Simulation summary

At the DFT-r2SCAN level, a Ga atom (bonded to 4 O; 3.90 Å from the defect) at interstitial H (charge -1; as H on metal; nearest metals Ga at 1.7 Å, Zn at 1.8 Å, Ga at 2.7 Å, Ga at 3.1 Å and In at 3.2 Å) in amorphous mixed oxide of indium, gallium and zinc in the atomic proportions 2:3:1 (remark: not checked against measurements; a learned potential made the glass; usually not the lowest form at this charge; without the cell's charged background, about 0.2 eV higher per unit of positive charge; with the core hole its sign may differ) shows a Ga 1s binding energy shift without final-state effects, relative to the Ga average in the defect-free film of 0.17 eV and a ΔEB(Ga 1s, initial state) with respect to the same site in the defect-free cell of -0.06 eV.